Calculated properties

| Compound | Space group | Case | Theory | Mean distance to the nearest neighbour [Å] | Distance between the film's outermost nuclei [Å] | Shortest distance between two atoms [Å] |
|---|---|---|---|---|---|---|
| tetragonal Ag2 B1 In1 S4 | I4̄ | (100) surface plane, 13.9 Å thick film | HSE06 | 2.134 | 13.96 | 1.879 |
| orthorhombic Mo1 Si2 | Pnma | (001) surface plane, 12.5 Å thick film | r²SCAN | 2.488 | 11.06 | 2.423 |
| Mg2YCu2Ge2 | R-3m | (11-20) surface, 4.2 Å film | r²SCAN | 2.575 | 2.815 | 2.471 |
| tetragonal Ge2 In1 Pd7 | I4/mmm | (100) surface plane, 8.0 Å thick film | r²SCAN | 2.535 | 6.134 | 2.455 |
| hexagonal In3 Pt1 Sn2 Y3 | P6̄2m | (101̄0) surface plane, 19.5 Å thick film | r²SCAN | 2.899 | 17.82 | 2.759 |
| orthorhombic Ag4 Pd3 | Immm | (010) surface plane, 7.9 Å thick film | r²SCAN | 2.776 | 6.140 | 2.717 |
| CuAsO4 | I41md | (110) surface, 4.5 Å film | r²SCAN | 1.776 | 4.137 | 1.727 |
| hexagonal Co1 Mo1 Ru4 | P6̄m2 | (112̄0) surface plane, 8.1 Å thick film | r²SCAN | 2.536 | 6.772 | 2.392 |
| NiAgCu2 | I4/mmm | (100) surface, 9.3 Å film | r²SCAN | 2.538 | 7.814 | 2.494 |
| monoclinic Au1 Ba8 In2 | C2/m | (110) surface plane, 11.2 Å thick film | r²SCAN | 3.443 | 10.81 | 3.277 |
| orthorhombic Fe1 Si1 U1 | Pnma | (010) surface plane, 3.8 Å thick film | r²SCAN | 2.141 | 2.670 | 2.024 |
| rhombohedral ordered GaP₀.₄Sb₀.₆ | R3m | (112̄0) surface plane, 4.1 Å thick film | r²SCAN | 2.420 | 2.971 | 2.288 |
| hexagonal Ta | P6₃/mmc | (0001) surface plane, 5.0 Å thick film | r²SCAN | 2.660 | 4.293 | 2.633 |
| HfTiSiGe | P21/m | (010) surface, 5.5 Å film | r²SCAN | 2.535 | 4.110 | 2.387 |
| YPdAs2 | P4/nmm | (101) surface, 11.1 Å film | r²SCAN | 2.614 | 10.72 | 2.392 |
| monoclinic Al1 Ga4 P4 Sb1 | Cm | (010) surface plane, 5.9 Å thick film | HSE06 | 2.373 | 4.873 | 2.312 |